GGA-PBEsol predicts that the (110) face of HfRu$_{2}$Ge in No. 225 (8.8 Å thick film) has a theoretical band-gap energy of 0.00 eV.
HSE06 predicts that the (001) face of Ni$_{4}$InSn$_{6}$ in No. 121 (14.1 Å thick film) has a theoretical band-gap energy of 0.00 eV.
r2SCAN+rVV10 predicts that HfTaS2Se2 in Cm has a theoretical band-gap energy of 0.00 eV.
HSE12s predicts that the (11-20) face of Au$_{2}$Cu$_{3}$InSn$_{6}$ in No. 148 (7.5 Å thick film) has a theoretical band-gap energy of 0.00 eV.